We ran GGA-PBEsol on Ti3Co2PdSi3 (space group Cm) and found that its calculated electronic band gap is 0.00 eV.
When TiWMn (space group I4mm) (+2% biaxial strain parallel to (110), zero out-of-plane strain) is calculated with r²SCAN, the average nearest-neighbor distance is 2.585 Å, the minimum distance from Ti to its nearest neighbors is 2.632 Å and the largest Ti–ligand distance in the first coordination shell is 3.239 Å.
When Pt4GeTe5 (space group R-3m) (-1.2% (11-20) biaxial strain) is calculated with HISS, the calculated electronic band gap is 0.00 eV.
We ran WC on CoNiSi4 (space group Pmmn) and found that its average volume per atom is 12.8 Å³ per atom.
We ran r2SCAN+D3(BJ) on GeCl3 (space group R-3) (at 2 GPa) and found that its energy at which optical absorption first reaches 10 per micrometre is 4.074 eV, its optical reflectivity at a wavelength of 589 nm is 10.52 %, its refractive index at 589 nm is 1.960, its extinction coefficient at 589 nm is 0.000, its refractive index at 193 nm is 2.060 and its extinction coefficient at 193 nm is 0.836.
We ran HSEsol on BaMnOsO6 (space group P312) (-4.5% biaxial strain parallel to (0001), zero out-of-plane strain) and found that its magnetization M is 0.33 μ_B/atom.
We ran rVV10 on SnAt2 (space group R-3m) (remark: without LO-TO splitting) and found that its top zone-centre optical mode is 129 cm⁻¹.
We ran r²SCAN on V4MnRu (space group P4/mmm) (sheared by +3% between the [100] and [001] axes) and found that its near-Fermi-level density of states (DOS, window half-width ≈ 0.2 eV) is 0.565 states/eV per atom, its energy relative to the unstrained structure is 3.521 meV per atom and its σ_shear is 2.949 GPa.